Computed values

| Compound | System | Method | Remark | Mean electronic dielectric constant |
|---|---|---|---|---|
| Al,F-codoped polar orthorhombic HfO2 (Pca2₁) with Al on 6.25% of cation sites and F on 3.12% of anion sites | stress-free, one quasi-random Hf30Al2O62F2 cell | DFT-LDA | not checked against measurements | 5.00 |
| tetragonal (P42/nmc) ZrO2 with Y on 6.25% of the cation sites and compensating vacancies on 1.56% of the O sites | clamped to the polar phase's (111) plane at +1% biaxial strain, in its own lowest orientation, one quasi-random Zr30Y2O63 cell | r²SCAN | not checked against measurements; the tetragonal cell is distorted, and is tetragonal only on average | 4.96 |
| P21/c Hf0.5Zr0.5O2 with 12.5% of the cations replaced by Tb, charge-balanced by O vacancies at 3.12% site concentration | stress-free, one quasi-random Hf14Zr14Tb4O62 cell | r²SCAN | not checked against measurements | 4.58 |
| polar orthorhombic (Pca21) ZrO2 with Ni on 6.25% of the cation sites and compensating vacancies on 3.12% of the O sites | stress-free, one quasi-random Zr30Ni2O62 cell | r²SCAN | not checked against measurements | 4.98 |
| HfO2 (polar orthorhombic Pca2₁) doped with Mg on 6.25% of the cation sublattice and charge-balanced by vacancies on 3.12% of O sites | stress-free, one quasi-random Hf30Mg2O62 cell | GGA-PBEsol | not checked against measurements | 4.98 |
| P21/c-phase Hf0.5Zr0.5O2 with 6.25% of the cation sites taken by Ga and 3.12% of the anion sites taken by F | stress-free, one quasi-random Hf15Zr15Ga2O62F2 cell | r²SCAN | not checked against measurements | 4.60 |
| P42/nmc-phase Hf0.5Zr0.5O2 with 6.25% Al and 6.25% Sc cation substitution, compensated by vacancies on 3.12% of the O sites | stress-free, one quasi-random Hf14Zr14Al2Sc2O62 cell | r2SCAN+rVV10 | not checked against measurements; the tetragonal cell is distorted, and is tetragonal only on average; the cell is held, and may deform if free | 4.74 |
| charge-compensated Gd/Si co-doped polar orthorhombic HfO2 (Pca2_1) with Gd on 12.5% and Si on 6.25% of cation sites and vacancies on 3.12% of O sites | stress-free, one quasi-random Hf26Gd4Si2O62 cell | r²SCAN | not checked against measurements; the polar phase is strongly distorted | 4.43 |
| polar orthorhombic (Pca21) ZrO2 with Si on 6.25% of the cation sites, with the dopants filling adjacent cation planes in turn, normal to the polar phase's b axis | stress-free, Zr30Si2O64 cell | GGA-PBEsol | not checked against measurements | 5.40 |
| monoclinic P21/c phase of ZrO2 with 12.5% of its cations replaced by cerium atoms grouped on neighbouring sites | stress-free, Zr28Ce4O64 cell | r2SCAN+rVV10 | not checked against measurements | 5.12 |
| tetragonal P42/nmc ZrO2 with Ba substituting 3.12% of the cation sites and charge-compensating vacancies on 1.56% of the O sites | clamped to the polar phase's (111) plane at -3% biaxial strain, in its own lowest orientation, one quasi-random Zr31BaO63 cell | r2SCAN+rVV10 | not checked against measurements; the tetragonal cell is distorted, and is tetragonal only on average | 4.92 |
| P21/c Hf0.5Zr0.5O2 with 12.5% of the cations replaced by Y, charge-balanced by O vacancies at 3.12% site concentration | stress-free, one quasi-random Hf14Zr14Y4O62 cell | DFT-LDA | not checked against measurements | 4.97 |
| tetragonal P42/nmc ZrO2 with Er substituting 6.25% of the cation sites and charge-compensating vacancies on 1.56% of the O sites | clamped to the polar phase's (111) plane at 0% biaxial strain, in its own lowest orientation, one quasi-random Zr30Er2O63 cell | r2SCAN+rVV10 | not checked against measurements | 5.03 |
| polar orthorhombic (Pca21) Hf0.5Zr0.5O2 with Sm on 6.25% of the cation sites and compensating vacancies on 1.56% of the O sites | stress-free, one quasi-random Hf15Zr15Sm2O63 cell | r²SCAN | not checked against measurements | 4.82 |
| ZrO2 (polar orthorhombic Pca2₁) doped with Pb on 9.38% of the cation sublattice and charge-balanced by vacancies on 4.69% of O sites | stress-free, one quasi-random Zr29Pb3O61 cell | r²SCAN | not checked against measurements | 5.15 |
| Ce-doped t-Hf0.5Zr0.5O2 (P42/nmc, 6.25% Ce on cation sites) | clamped to the polar phase's (111) plane at +3% biaxial strain, in its own lowest orientation, one quasi-random Hf15Zr15Ce2O64 cell | r²SCAN | not checked against measurements; the tetragonal cell is distorted, and is tetragonal only on average | 4.99 |
| Hf0.5Zr0.5O2 (polar orthorhombic Pca2₁) doped with Co on 3.12% of the cation sublattice and charge-balanced by vacancies on 1.56% of O sites | stress-free, one quasi-random Zr16Hf15CoO63 cell | r2SCAN+rVV10 | not checked against measurements | 4.89 |
| polar orthorhombic (Pca21) Hf0.5Zr0.5O2 with La on 6.25% of the cation sites, Ti on 3.12% of the cation sites and compensating vacancies on 1.56% of the O sites | stress-free, one quasi-random Zr15Hf14La2TiO63 cell | r2SCAN+rVV10 | not checked against measurements | 4.93 |
| polar orthorhombic (Pca21) HfO2 with Sc on 6.25% of the cation sites and compensating vacancies on 1.56% of the O sites | stress-free, one quasi-random Hf30Sc2O63 cell | r2SCAN+rVV10 | not checked against measurements | 4.70 |
| cation-codoped polar orthorhombic Hf0.5Zr0.5O2 containing Ca (6.25% of cation sites) and W (6.25% of cation sites) | stress-free, one quasi-random Hf14Zr14Ca2W2O64 cell | r²SCAN | not checked against measurements | 4.93 |
| polar orthorhombic (Pca21) Hf0.5Zr0.5O2 with Y on 12.5% of the cation sites and W on 6.25% of the cation sites | stress-free, one quasi-random Hf13Zr13Y4W2O64 cell | DFT-LDA | not checked against measurements | 5.37 |
| P21/c-phase ZrO2 with 12.5% of the cation sites taken by Gd and 6.25% of the anion sites taken by F | stress-free, one quasi-random Zr28Gd4O60F4 cell | r²SCAN | not checked against measurements | 4.62 |
| cerium-doped ZrO2 in the polar Pca2_1 phase, Ce on 3.12% of cation sites | stress-free, one quasi-random Zr31CeO64 cell | DFT-LDA | not checked against measurements | 5.58 |
| polar orthorhombic (Pca21) ZrO2 with Gd on 6.25% of the cation sites, Ge on 3.12% of the cation sites and compensating vacancies on 1.56% of the O sites | stress-free, one quasi-random Zr29Gd2GeO63 cell | DFT-LDA | not checked against measurements | 5.39 |
| tetragonal P42/nmc ZrO2 with Nd substituting 18.8% of the cation sites and charge-compensating vacancies on 4.69% of the O sites | stress-free, one quasi-random Zr26Nd6O61 cell | HSE | not checked against measurements; the tetragonal cell is distorted, and is tetragonal only on average; nearer to cubic than to tetragonal | 4.56 |
| Al-doped m-HfO2 (P21/c, 12.5% cation substitution, charge-compensating vacancies at 3.12% of O sites, dopants sequentially filling neighboring cation planes normal to the polar-phase b axis) | stress-free, Hf28Al4O62 cell | r2SCAN+rVV10 | not checked against measurements | 4.34 |
| tetragonal P42/nmc Hf0.5Zr0.5O2 with Mg substituting 3.12% of the cation sites and charge-compensating vacancies on 1.56% of the O sites | clamped to the polar phase's (111) plane at +3% biaxial strain, in its own lowest orientation, one quasi-random Zr16Hf15MgO63 cell | r²SCAN | not checked against measurements; the tetragonal cell is distorted, and is tetragonal only on average | 4.76 |
| monoclinic (P21/c) Hf0.5Zr0.5O2 with Al on 12.5% of the cation sites, Ti on 6.25% of the cation sites and compensating vacancies on 3.12% of the O sites | stress-free, one quasi-random Hf13Zr13Al4Ti2O62 cell | HSE | not checked against measurements | 4.28 |
| Hf0.5Zr0.5O2 (polar orthorhombic Pca2₁) doped with Mn on 9.38% of the cation sublattice and charge-balanced by vacancies on 4.69% of O sites | stress-free, one quasi-random Zr15Hf14Mn3O61 cell | HSE | not checked against measurements | 4.46 |
| tetragonal P42/nmc Hf0.5Zr0.5O2 with Al substituting 6.25% of the cation sites and charge-compensating vacancies on 1.56% of the O sites | clamped to the polar phase's (111) plane at -2% biaxial strain, in its own lowest orientation, one quasi-random Hf15Zr15Al2O63 cell | r2SCAN+rVV10 | not checked against measurements; the tetragonal cell is distorted, and is tetragonal only on average | 4.75 |
| tetragonal (P42/nmc) ZrO2 with Al on 6.25% of the cation sites and compensating vacancies on 1.56% of the O sites | clamped to the polar phase's (001) plane at 0% biaxial strain, in its own lowest orientation, one quasi-random Zr30Al2O63 cell | r²SCAN | not checked against measurements; the tetragonal cell is distorted, and is tetragonal only on average | 4.90 |
| tetragonal (P42/nmc) ZrO2 with La on 6.25% of the cation sites, compensating vacancies on 1.56% of the O sites and uncompensated vacancies on 1.56% of the O sites | stress-free, one quasi-random Zr30La2O62 cell | DFT-LDA | not checked against measurements | 5.83 |